Computed values

Within DD-RSH-CAM, Te substituting for I (site 1 of 2) in RbKSr2I6 (R3) (1 in 18) is found to have a calculated energy gap between occupied and unoccupied states of 3.001 eV, a cell spin magnetic moment of 1 Bohr magnetons and a maximum site-projected spin moment of 0.606 Bohr magnetons.
Substitutional Be (6-fold site) in alpha-rhombohedral B (1 in 48) was studied in PBE0, where its calculated energy gap between occupied and unoccupied states equals 1.207 eV, its cell spin magnetic moment equals 1 Bohr magnetons and its maximum site-projected spin moment equals 0.254 Bohr magnetons.